First-principles data

| Compound | Space group | System | Theory | Lattice constant a [Å] | Lattice constant c [Å] | Mean distance from the doped site to its 4 nearest neighbours [Å] | Change in volume per atom [%] |
|---|---|---|---|---|---|---|---|
| ordered Cd0.5Mg0.5Te | #156 | point defect In_{Cd}, 25% In-doped | GGA-PBE | 4.680 | 7.636 | 2.989 | 2.368 |